Simulation summary

| crystal | symmetry | functional | result |
|---|---|---|---|
| tetragonal ordered BaMg0.5Zn0.5 | P4/mmm | DFT-r2SCAN | density of states at the Fermi energy 0.74 per eV per atom |
| triclinic Sc12Os3Br16 | P-1 | r2SCAN+rVV10 | magnitude of the spin contribution to the scandium magnetic moment in the presence of SOC 0.15 μ_B; total spin mag. moment incl. SO coupling 3.72 μB per formula unit |
| tetragonal PdPt9Zn2 | P4/mmm | DFT-r2SCAN | shortest Pt–Zn bond length 2.73 Å; Pt–Pt nearest-neighbor distance 2.74 Å; shortest Pd–Pt bond length 2.77 Å |
| orthorhombic BaSrCuGe2Si | Fmmm | DFT-r2SCAN | orbital-resolved DOS at E_F for Ba 5d (eV⁻¹ per Ba atom) 0.26; orbital-resolved DOS at E_F for Sr 4d (eV⁻¹ per Sr atom) 0.12; orbital-resolved DOS at E_F for Cu 3d (eV⁻¹ per Cu atom) 0.026; orbital-resolved DOS at E_F for Ge 4s (eV⁻¹ per Ge atom) 0.005; orbital-resolved DOS at E_F for Ge 4p (eV⁻¹ per Ge atom) 0.14; orbital-resolved DOS at E_F for Si 3p (eV⁻¹ per Si atom) 0.12 |